DFT results

Within r²SCAN + spin-orbit coupling, L12 LaSn3 in Pm-3m (r2SCAN structure) is found to have a ballistic conductance per area (across the (001) plane) of 0.740 ×10¹⁵ S/m², a ballistic conductance per area (across the (110) plane) of 0.722 ×10¹⁵ S/m² and a ballistic conductance per area (across the (111) plane) of 0.716 ×10¹⁵ S/m².